{"compound": "Ba2TiO4 in the Ruddlesden-Popper structure", "system": "I4/mmm phase under 0% (001) epitaxial strain, Ruddlesden-Popper aristotype axes chosen so that a ≤ b", "method": "LDA", "remark": "not checked against measurements; functionals disagree on whether it's polar", "ionic polarization from formal charges [μC/cm²]": 0.0}
{"compound": "periodic (001) heterostructure of alternating SrTiO3 and CaHfO3 perovskite layers", "system": "1 and 1 cation planes in turn, stress-free, space group Pc, pseudocubic axes a ≤ b", "method": "r2SCAN+rVV10", "remark": "not checked against measurements; the cell is polar, so this may be a frozen ferroelectric's response; omits the quantum motion that keeps real SrTiO3 non-polar", "ionic polarization from formal charges [μC/cm²]": 17.9}
{"compound": "(001)-oriented anatase TiO2/ZrO2 superlattice", "system": "1 and 1 cation planes in turn, stress-free, space group C2, the ideal anatase cell's axes a ≤ b", "method": "LDA", "remark": "not checked against measurements; the cell is polar, so this may be a frozen ferroelectric's response", "ionic polarization from formal charges [μC/cm²]": 9.4}
{"compound": "rutile TiO2 with 1 Al_Ti and 1 H_i per 8-f.u. cell", "system": "fully strained (110) epilayer on IrO2, lowest-energy configuration sampled, SG P1, axes as in ideal rutile, a ≤ b", "method": "r2SCAN+rVV10", "remark": "not checked against measurements; the cell is polar, so this may be a frozen ferroelectric's response; undoped rutile TiO2 comes out much too soft; includes local shifts around the defects", "ionic polarization from formal charges [μC/cm²]": 33.6}
{"compound": "periodic (110) heterostructure of alternating SrTiO3 and SrHfO3 perovskite layers", "system": "alternating slabs 1 and 1 cation planes thick, cell and ions relaxed without stress, sp. gr. P21, pseudocubic axes ordered a ≤ b", "method": "GGA-PBEsol", "remark": "not checked against measurements; the cell is polar, so this may be a frozen ferroelectric's response; omits the quantum motion that keeps real SrTiO3 non-polar", "ionic polarization from formal charges [μC/cm²]": 15.3}
{"compound": "rutile TiO2 with 1 Sc for Ti and 1 F for O in 16 formula units", "system": "lowest arrangement found, stress-free, space group Cm, the ideal rutile cell's axes a ≤ b", "method": "r2SCAN+rVV10", "remark": "not checked against measurements; functionals disagree on how polar it is; the cell is polar, so this may be a frozen ferroelectric's response; undoped rutile TiO2 comes out much too soft; includes local shifts around the defects", "ionic polarization from formal charges [μC/cm²]": 3.2}
{"compound": "a (110) superlattice of perovskite SrTiO3 and CaTiO3", "system": "1 and 1 cation planes in turn, stress-free, space group P42mc, pseudocubic axes a ≤ b", "method": "GGA-PBEsol", "remark": "not checked against measurements; the cell is polar, so this may be a frozen ferroelectric's response; omits the quantum motion that keeps real SrTiO3 non-polar", "ionic polarization from formal charges [μC/cm²]": 27.1}
{"compound": "V/N co-substituted anatase TiO2 with 2 V on the Ti sublattice and 2 N on the O sublattice per 8 f.u.", "system": "most favorable arrangement found, P21 symmetry, no external stress, a ≤ b in the ideal anatase frame", "method": "GGA-PBEsol", "remark": "not checked against measurements; the cell is polar, so this may be a frozen ferroelectric's response; includes local shifts around the defects", "ionic polarization from formal charges [μC/cm²]": 10.7}
{"compound": "rutile TiO2 with 2 Al for Ti and 1 O vacancy in 16 formula units", "system": "lowest arrangement found, (110) film at 0% biaxial strain, space group Cm, the ideal rutile cell's axes a ≤ b", "method": "GGA-PBEsol", "remark": "not checked against measurements; functionals disagree on whether it's polar; for one orientation of the dopants; the cell is polar, so this may be a frozen ferroelectric's response; undoped rutile TiO2 comes out much too soft; includes local shifts around the defects", "ionic polarization from formal charges [μC/cm²]": 10.4}
{"compound": "BaTiO3 with the perovskite structure", "system": "relaxed to zero stress, R3m symmetry, referred to the pseudocubic cell with a ≤ b ≤ c", "method": "GGA-PBEsol", "remark": "not checked against measurements; the cell is polar, so this may be a frozen ferroelectric's response", "ionic polarization from formal charges [μC/cm²]": 22.7}
{"compound": "anatase TiO2:Al,V (1 Al and 1 V at Ti sites, 8-formula-unit cell)", "system": "most favorable arrangement found, P2 symmetry, no external stress, a ≤ b in the ideal anatase frame", "method": "r2SCAN+rVV10", "remark": "not checked against measurements; functionals disagree on whether it's polar; the cell is polar, so this may be a frozen ferroelectric's response; includes local shifts around the defects", "ionic polarization from formal charges [μC/cm²]": 3.5}
{"compound": "perovskite-type SrTiO3 in which barium replaces 3 of the strontium atoms in 4 formula units", "system": "lowest arrangement found, (001) film at +1% biaxial strain, space group Pmm2, pseudocubic axes a ≤ b", "method": "LDA", "remark": "not checked against measurements; for one orientation of the dopants; the cell is polar, so this may be a frozen ferroelectric's response; omits the quantum motion that keeps real SrTiO3 non-polar; includes local shifts around the defects", "ionic polarization from formal charges [μC/cm²]": 20.1}
{"compound": "anatase TiO2 with 1 Ca for Ti and 1 O vacancy in 8 formula units", "system": "lowest arrangement found, stress-free, space group Cm, the ideal anatase cell's axes a ≤ b", "method": "r2SCAN+rVV10", "remark": "not checked against measurements; the anatase cell is probably only metastable; the cell is polar, so this may be a frozen ferroelectric's response; includes local shifts around the defects", "ionic polarization from formal charges [μC/cm²]": 3.6}
{"compound": "perovskite-phase SrTiO3 with Na occupying 1 of the Sr sites and F occupying 1 of the O sites in 4 formula units", "system": "most stable configuration found, fully relaxed, monoclinic Cm, pseudocubic a ≤ b ≤ c", "method": "GGA-PBEsol", "remark": "not checked against measurements; the cell is polar, so this may be a frozen ferroelectric's response; its symmetry isn't settled; omits the quantum motion that keeps real SrTiO3 non-polar; includes local shifts around the defects", "ionic polarization from formal charges [μC/cm²]": 17.0}
{"compound": "perovskite-type BaTiO3 in which silicon replaces 1 of the titanium atoms in 8 formula units", "system": "relaxed to zero stress, R3m symmetry, referred to the pseudocubic cell with a ≤ b ≤ c", "method": "LDA", "remark": "not checked against measurements; functionals give different space groups; the cell is polar, so this may be a frozen ferroelectric's response; includes local shifts around the defects", "ionic polarization from formal charges [μC/cm²]": 14.6}
{"compound": "perovskite-type SrTiO3 in which barium replaces 4 of the strontium atoms in 8 formula units", "system": "one quasi-random cell, (001) film at +2% biaxial strain, space group Ama2, pseudocubic axes a ≤ b", "method": "LDA", "remark": "not checked against measurements; for one orientation of the dopants; the cell is polar, so this may be a frozen ferroelectric's response; omits the quantum motion that keeps real SrTiO3 non-polar; includes local shifts around the defects", "ionic polarization from formal charges [μC/cm²]": 24.8}
{"compound": "perovskite BaTiO3 with 3 Zr for Ti in 8 formula units", "system": "one quasi-random cell, stress-free, space group Cm, pseudocubic axes a ≤ b ≤ c", "method": "r2SCAN+rVV10", "remark": "not checked against measurements; the cell is polar, so this may be a frozen ferroelectric's response; includes local shifts around the defects", "ionic polarization from formal charges [μC/cm²]": 17.4}
{"compound": "perovskite-phase SrTiO3 with La occupying 4 of the Sr sites and Ga occupying 4 of the Ti sites in 8 formula units", "system": "SQS, no configurational averaging, zero stress, space group: P1, pseudocubic axes: a ≤ b ≤ c", "method": "GGA-PBEsol", "remark": "not checked against measurements; the cell is polar, so this may be a frozen ferroelectric's response; omits the quantum motion that keeps real SrTiO3 non-polar; includes local shifts around the defects", "ionic polarization from formal charges [μC/cm²]": 2.8}
{"compound": "rutile TiO2 codoped with 1 Y_Ti and 1 F_O per 16 f.u.", "system": "most stable configuration found, cell and ions fully relaxed, Cm symmetry, ideal rutile axes (a ≤ b)", "method": "GGA-PBEsol", "remark": "not checked against measurements; the rutile cell can't hold a distortion that may lower it; functionals disagree on how polar it is; the cell is polar, so this may be a frozen ferroelectric's response; undoped rutile TiO2 comes out much too soft; includes local shifts around the defects", "ionic polarization from formal charges [μC/cm²]": 9.8}
{"compound": "perovskite-type CaTiO3 in which hafnium replaces 4 of the titanium atoms in 8 formula units", "system": "SQS, no configurational averaging, zero stress, space group: P1, pseudocubic axes: a ≤ b ≤ c", "method": "LDA", "remark": "not checked against measurements; the cell is polar, so this may be a frozen ferroelectric's response; includes local shifts around the defects", "ionic polarization from formal charges [μC/cm²]": 6.7}
{"compound": "rutile TiO2 with 2 Ti replaced by Lu and 1 oxygen vacancy in a supercell of 16 formula units", "system": "stress-free P1 cell, most stable atomic arrangement found, axes from the ideal rutile unit cell (a ≤ b)", "method": "r2SCAN+rVV10", "remark": "not checked against measurements; the rutile cell can't hold a distortion that may lower it; the cell is polar, so this may be a frozen ferroelectric's response; undoped rutile TiO2 comes out much too soft; includes local shifts around the defects", "ionic polarization from formal charges [μC/cm²]": 10.3}
{"compound": "(Sc, V) co-doped rutile TiO2 with 1 Sc and 1 V on Ti sites in 8 formula units", "system": "stress-free P1 cell, most stable atomic arrangement found, axes from the ideal rutile unit cell (a ≤ b)", "method": "LDA", "remark": "not checked against measurements; the cell is polar, so this may be a frozen ferroelectric's response; undoped rutile TiO2 comes out much too soft; includes local shifts around the defects", "ionic polarization from formal charges [μC/cm²]": 14.2}
{"compound": "rutile TiO2 with 1 Ti replaced by Ba and 1 oxygen vacancy in a supercell of 12 formula units", "system": "stress-free P1 cell, most stable atomic arrangement found, axes from the ideal rutile unit cell (a ≤ b)", "method": "r2SCAN+rVV10", "remark": "not checked against measurements; the rutile cell is probably only metastable; the rutile cell is partly reconstructed; the rutile cell can't hold a distortion that may lower it; the cell is polar, so this may be a frozen ferroelectric's response; undoped rutile TiO2 comes out much too soft; includes local shifts around the defects", "ionic polarization from formal charges [μC/cm²]": 20.2}
{"compound": "perovskite (CaTiO3)_8 cell with 1 H inserted interstitially and Ga occupying 1 of the Ti positions", "system": "minimum-energy configuration among those sampled, fully optimized, P1 symmetry, a ≤ b ≤ c in pseudocubic notation", "method": "r2SCAN+rVV10", "remark": "not checked against measurements; the cell is polar, so this may be a frozen ferroelectric's response; includes local shifts around the defects", "ionic polarization from formal charges [μC/cm²]": 5.1}
{"compound": "rutile TiO2", "system": "(111) film strained 50% of the way to the lattice of SnO2, space group Cc, the ideal rutile cell's axes a ≤ b", "method": "GGA-PBEsol", "remark": "not checked against measurements; the cell is polar, so this may be a frozen ferroelectric's response; undoped rutile TiO2 comes out much too soft", "ionic polarization from formal charges [μC/cm²]": 20.4}
{"compound": "rutile TiO2 with 1 Nd_Ti and 1 H_i per 8-f.u. cell", "system": "stress-free P1 cell, most stable atomic arrangement found, axes from the ideal rutile unit cell (a ≤ b)", "method": "r2SCAN+rVV10", "remark": "not checked against measurements; the rutile cell is partly reconstructed; the cell is polar, so this may be a frozen ferroelectric's response; undoped rutile TiO2 comes out much too soft; includes local shifts around the defects", "ionic polarization from formal charges [μC/cm²]": 23.1}
{"compound": "SrTiO3 with the perovskite structure", "system": "(111) film at +2% biaxial strain, space group Cc, pseudocubic axes a ≤ b ≤ c", "method": "GGA-PBEsol", "remark": "not checked against measurements; functionals give different space groups; the cell is polar, so this may be a frozen ferroelectric's response; omits the quantum motion that keeps real SrTiO3 non-polar", "ionic polarization from formal charges [μC/cm²]": 22.6}
{"compound": "Ba-doped anatase TiO2 with 1 Ba substituting for Ti and 1 oxygen vacancy per 8 formula units", "system": "lowest-energy configuration found, zero stress, space group Cm, ideal anatase axes with a ≤ b", "method": "r2SCAN+rVV10", "remark": "not checked against measurements; the anatase cell is probably only metastable; the anatase cell is partly reconstructed; an anion lies between two sites, so this means little; functionals give different space groups; the cell is polar, so this may be a frozen ferroelectric's response; includes local shifts around the defects", "ionic polarization from formal charges [μC/cm²]": 43.7}
{"compound": "perovskite SrTiO3 with 2 Zr for Ti in 8 formula units", "system": "one quasi-random cell, stress-free, space group Cmc21, pseudocubic axes a ≤ b ≤ c", "method": "LDA", "remark": "not checked against measurements; the cell is polar, so this may be a frozen ferroelectric's response; its symmetry isn't settled; omits the quantum motion that keeps real SrTiO3 non-polar; includes local shifts around the defects", "ionic polarization from formal charges [μC/cm²]": 12.0}